Simulation summary

Task: estimate the r2SCAN result for Al occupying Ti sites at the (101) twin plane in C54 TiSi₂ (1.24 solute atoms nm⁻², cell setting with a shortest and c longest).
Answer: shortest Al–Si interatomic distance 2.53 Å, shortest Al–Ti interatomic distance 3.10 Å, Q_Bader of solute Al 1.86 e and segregation-induced normal expansion of the grain boundary, relative to the undecorated boundary 0.02 Å